Computed values

cubic AlAs, Be–vacancy complex (Be_Al–v_As), charge 0, atom: As with 1 Be at 2.22 Å and 3 Al at 2.45 to 2.46 Å, 2.2 Å from the defect / DFT (r2SCAN) (remark: the vacancy's electrons may be shared out unevenly) / QTAIM atomic charge of As in the ground state -2.05 e / Bader charge difference Δq of As (defective minus pristine crystal) -0.06 e